Q: What does DFT-PBE give for Pb2HfTiO6 (I4/m) (remark: doubtful)?
A: The electron effective mass is 0.92 m₀.